First-principles data

Formula; Symmetry; Case; Theory; Remark; Result
CoSi; P213; randomly placed Si vacancies, 3.1 per 100 lattice sites, or 6% of the Si sites, begun with parallel moments; r²SCAN on PBEsol geometries; this functional tends to overestimate metals' moments; "mean absolute local magnetic moment 0.20 μ_B; largest local magnetic moment magnitude 1.36 μ_B"
amorphous Co65Al35; -; melt-quenched, begun with parallel moments; PBEsol; "one sample is partly crystalline; a learned potential made the glass"; "mean size of an atom's magnetic moment 0.63 μB; largest size of an atom's magnetic moment 1.52 μB"